Simulation summary

CuSnO2, 2D sheet, +1.6% biaxial strain in its plane by DFT (PBEsol) => average DOS within approximately ±0.2 eV of the Fermi level 0.337 states/eV per atom, strain energy 5.926 meV per atom, mean normal membrane stress (tension positive) 1.756 N/m
MoW3Se6Te2, sheet by DFT (PBE) (remark: doubtful) => conduction band minimum below the vacuum level 3.39 eV
Ge3C in P-4m2 by DFT (PBE) (remark: without LO-TO splitting) => highest optical phonon frequency at Γ 529 cm-1
SnPb2O6 in C2/m by DFT (PBEsol) => computed E_gap 0.00 eV
MgFBr in P6_3/mmc, +1.2% uniaxial strain along [1-100] by LAK => CBM effective mass 0.39 m₀
YB2 (yttrium diboride) in P6/mmm, on the lattice of ScB2 by DFT (r2SCAN) => average DOS within approximately ±0.2 eV of the Fermi level 0.326 states/eV per atom, average v_F 5.688 10⁵ m/s, VRH shear modulus G 224.0 GPa, modulus of elasticity (Hill average) 538.1 GPa, elastic stiffness c11 535.6 GPa, elastic stiffness c12 124.2 GPa
ordered PbS0.5Se0.5 in R-3m by DFT (PBEsol) => min. optical phonon freq. at Γ (imag. as negative) 55.03 cm-1
Sb2TiAlO6 in Pmm2, at 2.5 GPa by DFT (PBE) => atomic volume 12.3 Å³/atom
CuGaSeTe in I212121 by DFT (PBEsol) => K_0 62 GPa
κ-alumina by DFT (PBE) => longest O bond length in the first coordination shell 2.273 Å
WSe2 (tungsten diselenide), 2D sheet, +0.5% biaxial strain in its plane by DFT (r2SCAN) => CBM effective mass 0.31 m₀
LuCdGe in P6_3mc by PET-MAD-S 1.6 (machine-learned potential) => K_0 76 GPa
3R-MoSSe by optB88-vdW => atomic volume 19.8 Å³/atom
Be12Ti in I4/mmm by LAK => average DOS within approximately ±0.4 eV of the Fermi level 0.200 states/eV per atom
4H-SiC in P63mc, +4.5% biaxial strain in the (0001) plane by DFT (PBEsol) => (0001) out-of-plane strain -0.850 %
ordered Ga0.25Al0.75Sb in P-4m2 by DFT (LDA) => lattice parameter along the a axis 4.328 Å, c-axis length 12.20 Å, ρ_calc 4.636 g/cm3, mean NN distance 2.645 Å, shortest Sb–X distance (X in the first shell) 2.634 Å, longest Sb bond length in the first coordination shell 2.652 Å
Ti2AuCuSi4 in P-4m2, at 5 GPa by DFT (PBEsol) => average DOS within approximately ±0.2 eV of the Fermi level 0.448 states/eV per atom
VZr2Se6 in P-3m1 by DFT (LDA) => computed E_gap 0.00 eV
TaSi5C5Sn in P3, +1.5% uniaxial strain along [11-20] by PET-OMat-S (machine-learned potential) => strain energy 2.112 meV per atom, uniaxial tensile stress (negative in compression) 3.474 GPa
cubic rubidium manganese fluoride, -2% biaxial strain in the (001) plane by DFT (PBEsol) => CBM effective mass 0.47 m₀
HfNbTi2O8 in Cm, +0.75% biaxial strain in the (001) plane by SevenNet-l3i5 (machine-learned potential) => strain energy 1.270 meV per atom, average in-plane stress (tensile positive) 1.997 GPa
TaWS2Se2 in P-6m2 by PBE+D3(BJ) => average DOS within approximately ±0.2 eV of the Fermi level 0.450 states/eV per atom
NiCu in Cmmm by DFT (PBE) => atomic volume 11.4 Å³/atom
FeZrF6 in Fm-3m, on the lattice of MnZrF6 by DFT (PBEsol) => magnetic moment per atom 0.50 Bohr magnetons per atom
SrCdOsO4 in I4mm by DFT (PBEsol) => heat of formation -1.46 eV per atom
LiSb2 in Cmcm, +1.5% biaxial strain in the (100) plane, other dimensions held by r2SCAN+D3(BJ) => average DOS within approximately ±0.2 eV of the Fermi level 0.319 states/eV per atom
LaAl2BiO6 in R32 by DFT (PBEsol) => CBM effective mass 0.32 m₀
MgCdHgO3 in Cmc2_1 by PET-OMat-S (machine-learned potential) => atomic volume 15.8 Å³/atom
MoSeTe, 2D sheet, +1.5% biaxial strain in its plane by rSCAN => computed lowest direct band-gap energy E_dir 0.332 eV
CoFe in Cm, +2.4% uniaxial strain along [100], other dimensions held by DFT (LDA) => magnetic moment per atom 2.22 Bohr magnetons per atom; vs measured: unstrained CoFe (Pm-3m): saturation moment per atom = 2.5 μB (0 K)
ZnFeSe2 in P-4m2, -2% uniaxial strain along [001] by rev-vdW-DF2 => average Poisson strain 0.427 %
TiCu3Al8 in C222 by DFT (LDA) => average DOS within approximately ±0.4 eV of the Fermi level 0.417 states/eV per atom